Calculated properties

MgCdZnTe3 (P63mc) | PET-OMAD-S (machine-learned potential) | bulk modulus 40 GPa
C2SiTi (P3m1, #156) | DFT (PBE) | bulk modulus 179 GPa
CSiW2 (P-6m2, #187) | PET-MAD-S 1.6 (machine-learned potential) | bulk modulus 278 GPa
HfN4Zr3 (Pm-3m, #221) | SevenNet-l3i5 (machine-learned potential) | bulk modulus 248 GPa
CdMg2O4Zn (Pm, #6) | DFT (PBEsol) | bulk modulus 121 GPa
CoCuSn2 (P-3m1) | DFT (PBEsol) | bulk modulus 116 GPa
Ag2Al2Cu (C2/m, #12) | DFT (PBE) | bulk modulus 100 GPa
MoSeTe (R3m) | SevenNet-0+D3(BJ) (machine-learned potential) | bulk modulus 53 GPa
AgNaO6TiW (R3, #146) | CHGNet 0.3.0 (machine-learned potential) | bulk modulus 100 GPa
AlGaInO6Sc (R3, #146) | DFT-LDA | bulk modulus 214 GPa
Li3NaNb4O12 (R3, #146) | SevenNet-l3i5 (machine-learned potential) | bulk modulus 77 GPa
BC5Li (Amm2, #38) | PET-MAD-S 1.6 (machine-learned potential) | bulk modulus 135 GPa
CdMg4O6Zn (C2/m, #12) | SevenNet-0 (machine-learned potential) | bulk modulus 148 GPa
AgAlCo (P3m1, #156) | DFT (PBE) | bulk modulus 114 GPa
Al6Co (C2/m, #12) | MEAM (force field) | bulk modulus 101 GPa
LaAgF4 (R-3m) | DFT (PBEsol) | bulk modulus 61 GPa